r²SCAN with half a core hole predicts that an O atom (neighbours Zn at 1.99 Å (which has 4 O), Zn at 2.00 Å (4 O), Ga at 2.06 Å (5 O), In at 2.25 Å (5 O); 2.3 Å from the defect) at an O vacancy (charge +2; the missing O was bonded to 1 In, 1 Ga and 2 Zn; nearest metals Zn at 1.8 Å, Zn at 1.8 Å, Ga at 2.7 Å, In at 3.0 Å and Zn at 3.0 Å) in non-crystalline InGaZnO4 formed by cooling at 3 kelvin per picosecond (broadening width 1 eV, energies corrected to reproduce the experimental peak in ZnO) (remark: not checked against measurements; a learned potential made the glass; includes a lasting rearrangement of the glass) has an oxygen K-edge photoabsorption cross section at peak 1 of 4 of 1.20 Mb, an O K-edge XAS peak cross-section (peak 2 of 4) of 1.12 Mb, a peak absorption cross section σ_peak at the oxygen K edge (3rd peak out of 4) of 0.64 Mb and a maximum cross-section of the 4th of 4 peaks in the O K-edge absorption spectrum of 0.49 Mb.
r²SCAN with half a core hole predicts that an O atom (neighbours Zn at 1.90 Å (which has 4 O), In at 2.15 Å (5 O), In at 2.17 Å (6 O), In at 2.35 Å (6 O)) in amorphous 3:1:2 indium-gallium-zinc oxide (quenched, defect-free, sample ID 3, 1 eV broadening applied, energy calibrant: measured ZnO peak) (remark: not checked against measurements; a learned potential made the glass) has an oxygen K-edge photoabsorption cross section at peak 1 of 2 of 1.32 Mb and an O K-edge XAS peak cross-section (peak 2 of 2) of 0.97 Mb.
r²SCAN with half a core hole predicts that an O atom (of a hydroxyl; neighbours In at 2.13 Å (which has 5 O), In at 2.25 Å (6 O), In at 2.53 Å (6 O); H at 0.978 Å; 0.98 Å from the defect) at interstitial H (charge +1; as a hydroxyl; nearest metals In at 2.4 Å, In at 2.6 Å, In at 2.7 Å, Zn at 2.7 Å and In at 3.1 Å) in amorphous 4:1:1 indium-gallium-zinc oxide (broadening width 1 eV, energies corrected to reproduce the experimental peak in ZnO) (remark: not checked against measurements; a learned potential made the glass) has an oxygen K-edge photoabsorption cross section at peak 1 of 3 of 0.94 Mb, an O K-edge XAS peak cross-section (peak 2 of 3) of 1.17 Mb and a peak absorption cross section σ_peak at the oxygen K edge (3rd peak out of 3) of 0.51 Mb.
r²SCAN with a full core hole predicts that an O atom (neighbours Ga at 1.80 Å (which has 4 O), Ga at 1.83 Å (4 O), In at 2.17 Å (6 O)) in amorphous 4:2:3 indium-gallium-zinc oxide (quenched, defect-free, sample ID 2, 1 eV broadening applied, energy calibrant: measured ZnO peak) (remark: not checked against measurements; a learned potential made the glass) has an oxygen K-edge photoabsorption cross section at peak 1 of 3 of 1.11 Mb, an O K-edge XAS peak cross-section (peak 2 of 3) of 0.88 Mb and a peak absorption cross section σ_peak at the oxygen K edge (3rd peak out of 3) of 0.46 Mb.